DFT results

[DFT-r2SCAN] YZrFe4 (space group No. 216): net magnetic moment μ = 1.16 Bohr magnetons per atom
[DFT-PBE] 12R-Cs2NaFeF6 (space group No. 166): net magnetic moment μ = 0.00 Bohr magnetons per atom
[DFT-PBE] TaOsSi (space group No. 62): net magnetic moment μ = 0.00 Bohr magnetons per atom
[r2SCAN+rVV10] Rb2NaIrH6 (space group No. 225): net magnetic moment μ = 0.00 Bohr magnetons per atom
[DFT-PBE] scheelite-type NaTcO4 (space group I41/a): net magnetic moment μ = 0.00 Bohr magnetons per atom
[DFT-r2SCAN] Lu4N2S3 (space group No. 12): net magnetic moment μ = 0.00 Bohr magnetons per atom
[DFT-PBE] EuRh2Be2 (space group I4/mmm): net magnetic moment μ = 1.35 Bohr magnetons per atom
[r2SCAN+U] RbCo2F6 (space group No. 216): net magnetic moment μ = 0.11 Bohr magnetons per atom
[DFT-r2SCAN] NbV2O7 (space group No. 166): net magnetic moment μ = 0.10 Bohr magnetons per atom
[DFT-r2SCAN] Lu2OsO5 (space group No. 12): net magnetic moment μ = 0.12 Bohr magnetons per atom
[DFT-r2SCAN] ZnCl2 (space group Pnnm): net magnetic moment μ = 0.00 Bohr magnetons per atom
[rev-vdW-DF2] HSBr (space group No. 4): net magnetic moment μ = 0.00 Bohr magnetons per atom
[DFT-r2SCAN] TiNbZn (space group No. 8): net magnetic moment μ = 0.00 Bohr magnetons per atom
[DFT-r2SCAN] ScCoIn2 (space group No. 63): net magnetic moment μ = 0.00 Bohr magnetons per atom
[r2SCAN+D4] SBr2 (space group No. 9): net magnetic moment μ = 0.00 Bohr magnetons per atom
[DFT-r2SCAN] Cs2Ga2Sn3O10 (space group No. 12): net magnetic moment μ = 0.00 Bohr magnetons per atom
[DFT-PBEsol] Ti3O (space group No. 71): net magnetic moment μ = 0.00 Bohr magnetons per atom
[DFT-PBE] CsTaTe3 (space group No. 33): net magnetic moment μ = 0.00 Bohr magnetons per atom
[DFT-r2SCAN] Tl2TeI2Cl4 (space group No. 87): net magnetic moment μ = 0.00 Bohr magnetons per atom
[r2SCAN+rVV10] MnBe2P2 (space group No. 72): net magnetic moment μ = 0.00 Bohr magnetons per atom
[DFT-PBE] Ta3Ni4Be2Si2 (space group No. 71): net magnetic moment μ = 0.00 Bohr magnetons per atom
[r2SCAN+U] orthorhombic perovskite CaCoO3: net magnetic moment μ = 0.00 Bohr magnetons per atom
[r2SCANh] Cr2F9 (space group No. 1): net magnetic moment μ = 0.27 Bohr magnetons per atom
[r2SCAN+rVV10] NH4F (space group No. 215): net magnetic moment μ = 0.00 Bohr magnetons per atom